Calculated properties

According to r2SCAN, (100) cleavage through a layer of interstitial He in molybdenum (Mo) (space group Im-3m, cubic) (He coverage 2.52 atoms nm⁻² or 1 per 4 primitive 1×1 cells, no net cell charge, cleavage through a 1.58 Å interlayer gap, He on the relaxed free surface after separation) (remark: r2SCAN probably overstates the clean faces' magnetism; the height means little; the guest has left the surface) has a height of He above the outermost host atom of 5.77 Å.